Calculated properties

r2SCAN+rVV10 run on F/Nb(110) with 1.1 F atoms nm⁻² adsorbed on the originally clean surface, 0.92 nm² supercell finished: average Bader charge on added F atoms coordinated to 3 Nb = -0.80 e, average F–Nb bond length of added F bonded to 3 Nb = 2.237 angstrom
r2SCAN+rVV10 run on hydroxylated α-Al2O3(1-102), with 4.1 terminal OH and 4.1 bridging OH per nm², after adsorbing 0.8 HCl per nm², 1.22 nm² supercell (remark: the starting surface has a lower form) finished: average Bader charge on added H atoms coordinated to 1 O = 0.66 e, average H–O bond length of added H bonded to 1 O = 1.014 angstrom
r2SCAN+rVV10 run on reconstructed F/NH-containing amorphous Si₃N₄ with 3.4 nm⁻² of adsorbed HF, 1.16 nm² supercell (remark: a rebuilt layer, which a real surface needn't reach; one patch of a glass that a learned potential made) finished: average Bader charge on added F atoms coordinated to 1 Si = -0.87 e, average F–Si bond length of added F bonded to 1 Si = 1.587 angstrom
r2SCAN+rVV10 run on initially clean NbN(100) with 1.3 nm⁻² of N replaced, each by 3 F, 0.78 nm² supercell finished: average Bader charge on added F atoms coordinated to 1 Nb = -0.67 e, average F–Nb bond length of added F bonded to 1 Nb = 1.900 angstrom
r2SCAN+rVV10 run on initially clean Si(111)-(2×2) adatom–rest-atom surface after adsorption of 11.7 I atoms per nm², 1.53 nm² supercell (remark: a rebuilt layer, which a real surface needn't reach) finished: average Bader charge on added I atoms coordinated to 1 Si = -0.47 e, average I–Si bond length of added I bonded to 1 Si = 2.484 angstrom
r2SCAN+rVV10 run on rutile GeO₂(110) pre-fluorinated to 5.6 terminal and 5.6 bridging F per nm², with 7.5 HF per nm² subsequently adsorbed, 1.07 nm² supercell (remark: a rebuilt layer, which a real surface needn't reach; sensitive to the slab's thickness) finished: average Bader charge on added H atoms coordinated to 1 O = 0.67 e, average H–O bond length of added H bonded to 1 O = 0.984 angstrom
r2SCAN+rVV10 run on hydroxylated MgO(111) with 3.3 of its 13.1 bridging OH groups per nm² replaced by Br, 0.92 nm² supercell finished: average Bader charge on added Br atoms coordinated to 3 Mg = -0.85 e, average Br–Mg bond length of added Br bonded to 3 Mg = 2.747 angstrom
r2SCAN+rVV10 run on initially bare Ag(100), after adsorbing 3.0 O per nm², 1.33 nm² cell finished: average Bader charge on added O atoms coordinated to 4 Ag = -1.00 e, average O–Ag bond length of added O bonded to 4 Ag = 2.216 angstrom